DFT results

Crystal, Space group, System, Functional, Remark, Result
bond cleavage in HCHO* to yield HCO* and H* on Ir(111) with an acetylacetonate adlayer of 3.1 ligands nm⁻², -, "1.61 nm² cell, acac: acetylacetonate", harmonic transition-state theory on rev-vdW-DF2, "this method missed its lab check on clean surfaces' barriers; the layer rearranges into a lower form than its reference; the layer has a lower arrangement that the search missed; the layer rearranges into a higher form than its reference, and a lower one may exist; the search may have missed a lower arrangement of the layer; the saddle is mainly another motion than the bond's breaking", "log10 of the reverse rate constant in s⁻¹ at 300 °C, per site at unit coverages 8.2"
BN, F-43m, "C on B's site next to a vacancy of B, charge -1, spin 1/2, about Cs symmetry, nucleus: C with 4 N at 1.40 to 1.55 Å, part of the defect, 4.05 Å from the atom with the most spin", r2SCAN on HSE06 geometries, -, net unpaired spin inside the atomic Voronoi polyhedron 0.001 electrons